{"compound": "TaV3Ir2Co4", "space_group": "Pmn21", "method": "BEEF-vdW", "remark": "doubtful: it includes the strain energy of another functional's geometry", "energy relative to the Amm2 order [meV/atom]": -16.35}
{"compound": "Cd₂Hg₂SeTe₃", "space_group": "Ima2, #46", "method": "DFT (LDA)", "remark": "doubtful: it includes the strain energy of another functional's geometry", "energy relative to the Amm2 order [meV/atom]": 5.820}